DFT results

r2SCAN+rVV10 gives monoclinic LuYH4S4Cl2 (Pm) a heat of formation of -1.37 eV/atom.